Simulation summary

- CaIr2Al5 in Immm: DFT (r2SCAN) plasma frequency 4.61 eV, rms Fermi velocity 5.87 ×10⁵ m/s, resistivity times mean free path 14.3 ×10⁻¹⁶ Ω m², lowest plasma frequency 3.84 eV, highest plasma frequency 5.54 eV, resistivity times mean free path along best axis 9.90 ×10⁻¹⁶ Ω m²
- trigonal CaPbZnCl₆ in P3̄1c: r²SCAN+rVV10 field gradient Vzz (Ca) 0.96 ×10²¹ V/m², field gradient's asymmetry (Ca) 0.00, quadrupole coupling size (Ca) 0.946 MHz, highest NQR line (Ca) 0.203 MHz, field gradient Vzz (Pb) 0.22 ×10²¹ V/m², field gradient's asymmetry (Pb) 0.00
- C12H8Br2CoN4 in Pnnm: r²SCAN+rVV10 other spins edge below the valence band top 0.01 eV, other spins edge above the conduction band bottom 0.42 eV
- orthorhombic CoNi₂B in Cmcm: DFT (r2SCAN) net moment 0.5 μB per atom
- triclinic C₁₄H₃₂B₂MnO₁₈ in P1̄: r²SCAN+rVV10 hole mass (at 4° from b) 29 m_e
- KNaY2F8 in Pmmm: DFT (r2SCAN) electron mass (along b) 0.64 m_e, electron mass (along a) 0.75 m_e, electron mass (along c) 0.76 m_e
- orthorhombic Sc₃Ag in Imma: DFT (r2SCAN) mean Bader basin volume (Sc) 15.5 Å³, mean Bader basin volume (Ag) 38.3 Å³
- monoclinic SrZnSn₂ in P2₁/m: DFT (r2SCAN) bulk modulus 46 GPa
- monoclinic CrNb₂Te₆ in C2/m: r²SCAN+rVV10 net moment 0.0 μB per atom
- tetragonal Sn₂SbTe in I4₁/amd: r²SCAN+rVV10 mean Bader basin volume (Sn) 25.5 Å³, mean Bader basin volume (Sb) 32.7 Å³, mean Bader basin volume (Te) 35.4 Å³
- monoclinic Tl₂TbBiSe₄ in P2/m: hybrid DFT (HSE06) (remark: 4f levels left out) calculated least direct gap 1.57 eV
- tetragonal AcC₂ in I4/mmm: DFT (r2SCAN) states at the Fermi level 0.32 per eV per atom
- KCoVCl6 in C2: r²SCAN+U+rVV10 mean electron mass 12.00 electron masses
- monoclinic AgTi₆S₁₂ in C2/m: DFT (r2SCAN) mean Bader charge (Ag) 0.58 e, mean Bader charge (Ti) 1.84 e, mean Bader charge (S) -0.97 e
- monoclinic Ca₈CuIn₂ in C2/m: DFT (r2SCAN) interband ε2 (3 eV) 5.0, interband ε2 (5 eV) 3.4
- hexagonal Na₂LiBi in P6₃/mmc: r²SCAN+rVV10 distance to the next valence band 0.00 eV
- Na3La3UTe8 in R-3m: r²SCAN+rVV10 site moments (U) 2.14 μB
- monoclinic V₂NiSi₂ in C2/m: DFT (r2SCAN) mean Bader charge (V) 1.01 e, mean Bader charge (Ni) -1.05 e, mean Bader charge (Si) -0.49 e
- orthorhombic LiIrPt₂ in Cmmm: DFT (r2SCAN) mean Bader basin volume (Li) 3.0 Å³, mean Bader basin volume (Ir) 16.1 Å³, mean Bader basin volume (Pt) 18.5 Å³
- TlHgNpBr6 in P312: r²SCAN+rVV10 distance to the next valence band of its spin 0.03 eV
- cubic LaRh₄Bi₁₂ in Im3̄: r²SCAN+rVV10 (remark: metallic, and in good metals electrons carry most of the heat) bulk over shear modulus 2.57, longitudinal sound speed 3.35 km/s, transverse sound speed 1.70 km/s, mean sound speed 1.90 km/s, Debye temperature 188 K, minimum lattice thermal conductivity 0.42 W/(m K)
- orthorhombic La₂CuAlSe₅ in Cmc2₁: r²SCAN shifted to the HSE06 gap refractive index at 589 nm (along a) 3.20, refractive index at 589 nm (along b) 3.17, refractive index at 589 nm (along c) 3.38
- tetragonal Rh₃AgZn₄ in P4/mmm: DFT (r2SCAN) nearest neighbours (Rh–Zn) 2.54 Å, nearest neighbours (Ag–Zn) 2.74 Å
- tetragonal Li₄Ca₅Pt₄ in I4/m: DFT (r2SCAN) energy of formation -0.7 eV per atom